DFT results

cubic perovskite BaSnO3, temperature: 300, mass of: O, mass: 4.0
functional: Boltzmann equation in the hybrid HSE06, with O's mass set to 4
off-diagonal share of the phonon thermal conductivity at room temperature in an HSE06 BTE calculation with the mass of one atomic species changed: 3.20 %
proportion of heat-carrying phonon scattering due to 4-phonon interactions at room temperature (Peierls-Boltzmann equation, HSE06 hybrid functional, one element assigned a different mass): 9.6 %
50% heat accumulation mean free path Λ50 at room temperature from the Boltzmann transport equation (HSE06, mass substitution on one element): 17.2 nm
HSE06 phonon BTE thermal conductivity in the a direction at room temperature with a modified mass for one atomic species: 12.81 W/(m·K)
HSE06 phonon thermal conductivity in the b direction at room temperature from Boltzmann transport theory with one element's mass artificially altered: 12.81 W/(m·K)
κ_lat,c (300 K, BTE, HSE06, mass substitution on one element): 12.81 W/(m·K)

ZnBe3Te4 (#121), temperature: 300, mass of: Zn, mass: 9.0
functional: Boltzmann equation in the hybrid HSE06, with Zn's mass set to 9
off-diagonal share of the phonon thermal conductivity at room temperature in an HSE06 BTE calculation with the mass of one atomic species changed: 0.31 %
proportion of heat-carrying phonon scattering due to 4-phonon interactions at room temperature (Peierls-Boltzmann equation, HSE06 hybrid functional, one element assigned a different mass): 9.5 %
50% heat accumulation mean free path Λ50 at room temperature from the Boltzmann transport equation (HSE06, mass substitution on one element): 140.3 nm
HSE06 phonon BTE thermal conductivity in the a direction at room temperature with a modified mass for one atomic species: 42.32 W/(m·K)
HSE06 phonon thermal conductivity in the b direction at room temperature from Boltzmann transport theory with one element's mass artificially altered: 42.32 W/(m·K)
κ_lat,c (300 K, BTE, HSE06, mass substitution on one element): 39.37 W/(m·K)

PbCd2O4 (#74), temperature: 300, grain: 20, mass of: O, mass: 27.7
functional: Boltzmann equation in the hybrid HSE06, with O's mass set to 27.7
off-diagonal share of the phonon thermal conductivity at room temperature in an HSE06 BTE calculation with the mass of one atomic species changed: 4.00 %
proportion of heat-carrying phonon scattering due to 4-phonon interactions at room temperature (Peierls-Boltzmann equation, HSE06 hybrid functional, one element assigned a different mass): 7.0 %
50% heat accumulation mean free path Λ50 at room temperature from the Boltzmann transport equation (HSE06, mass substitution on one element): 101.7 nm
HSE06 phonon BTE thermal conductivity in the a direction at room temperature with a modified mass for one atomic species: 7.18 W/(m·K)
HSE06 phonon thermal conductivity in the b direction at room temperature from Boltzmann transport theory with one element's mass artificially altered: 8.75 W/(m·K)
κ_lat,c (300 K, BTE, HSE06, mass substitution on one element): 7.61 W/(m·K)

GaAlTe3 (#9), temperature: 300, mass of: Al, mass: 69.7
functional: Boltzmann equation in the hybrid HSE06, with Al's mass set to 69.7
off-diagonal share of the phonon thermal conductivity at room temperature in an HSE06 BTE calculation with the mass of one atomic species changed: 1.54 %
proportion of heat-carrying phonon scattering due to 4-phonon interactions at room temperature (Peierls-Boltzmann equation, HSE06 hybrid functional, one element assigned a different mass): 12.0 %
50% heat accumulation mean free path Λ50 at room temperature from the Boltzmann transport equation (HSE06, mass substitution on one element): 91.4 nm
HSE06 phonon BTE thermal conductivity in the a direction at room temperature with a modified mass for one atomic species: 3.79 W/(m·K)
HSE06 phonon thermal conductivity in the b direction at room temperature from Boltzmann transport theory with one element's mass artificially altered: 2.99 W/(m·K)
κ_lat,c (300 K, BTE, HSE06, mass substitution on one element): 4.51 W/(m·K)

NaPtGaO4 (#74), temperature: 300, mass of: Na, mass: 137.0
functional: Boltzmann equation in the hybrid HSE06, with Na's mass set to 137
off-diagonal share of the phonon thermal conductivity at room temperature in an HSE06 BTE calculation with the mass of one atomic species changed: 2.10 %
proportion of heat-carrying phonon scattering due to 4-phonon interactions at room temperature (Peierls-Boltzmann equation, HSE06 hybrid functional, one element assigned a different mass): 5.1 %
50% heat accumulation mean free path Λ50 at room temperature from the Boltzmann transport equation (HSE06, mass substitution on one element): 79.5 nm
HSE06 phonon BTE thermal conductivity in the a direction at room temperature with a modified mass for one atomic species: 11.12 W/(m·K)
HSE06 phonon thermal conductivity in the b direction at room temperature from Boltzmann transport theory with one element's mass artificially altered: 14.74 W/(m·K)
κ_lat,c (300 K, BTE, HSE06, mass substitution on one element): 11.21 W/(m·K)

Ti2O(PO4)2 (#12), temperature: 300, mass of: Ti, mass: 178.5
functional: Boltzmann equation in the hybrid HSE06, with Ti's mass set to 178.5
off-diagonal share of the phonon thermal conductivity at room temperature in an HSE06 BTE calculation with the mass of one atomic species changed: 8.38 %
proportion of heat-carrying phonon scattering due to 4-phonon interactions at room temperature (Peierls-Boltzmann equation, HSE06 hybrid functional, one element assigned a different mass): 13.2 %
50% heat accumulation mean free path Λ50 at room temperature from the Boltzmann transport equation (HSE06, mass substitution on one element): 29.1 nm
HSE06 phonon BTE thermal conductivity in the a direction at room temperature with a modified mass for one atomic species: 3.32 W/(m·K)
HSE06 phonon thermal conductivity in the b direction at room temperature from Boltzmann transport theory with one element's mass artificially altered: 7.62 W/(m·K)
κ_lat,c (300 K, BTE, HSE06, mass substitution on one element): 2.78 W/(m·K)

Zn4Se3S (P-43m), temperature: 300, mass of: S, mass: 79.0
functional: Boltzmann equation in the hybrid HSE06, with S's mass set to 79
off-diagonal share of the phonon thermal conductivity at room temperature in an HSE06 BTE calculation with the mass of one atomic species changed: 2.00 %
proportion of heat-carrying phonon scattering due to 4-phonon interactions at room temperature (Peierls-Boltzmann equation, HSE06 hybrid functional, one element assigned a different mass): 15.0 %
50% heat accumulation mean free path Λ50 at room temperature from the Boltzmann transport equation (HSE06, mass substitution on one element): 107.6 nm
HSE06 phonon BTE thermal conductivity in the a direction at room temperature with a modified mass for one atomic species: 16.44 W/(m·K)
HSE06 phonon thermal conductivity in the b direction at room temperature from Boltzmann transport theory with one element's mass artificially altered: 16.44 W/(m·K)
κ_lat,c (300 K, BTE, HSE06, mass substitution on one element): 16.44 W/(m·K)

PbGa4O8 (#12), temperature: 300, mass of: Pb, mass: 118.7
functional: Boltzmann equation in the hybrid HSE06, with Pb's mass set to 118.7
off-diagonal share of the phonon thermal conductivity at room temperature in an HSE06 BTE calculation with the mass of one atomic species changed: 4.18 %
proportion of heat-carrying phonon scattering due to 4-phonon interactions at room temperature (Peierls-Boltzmann equation, HSE06 hybrid functional, one element assigned a different mass): 7.0 %
50% heat accumulation mean free path Λ50 at room temperature from the Boltzmann transport equation (HSE06, mass substitution on one element): 39.7 nm
HSE06 phonon BTE thermal conductivity in the a direction at room temperature with a modified mass for one atomic species: 6.68 W/(m·K)
HSE06 phonon thermal conductivity in the b direction at room temperature from Boltzmann transport theory with one element's mass artificially altered: 12.75 W/(m·K)
κ_lat,c (300 K, BTE, HSE06, mass substitution on one element): 8.97 W/(m·K)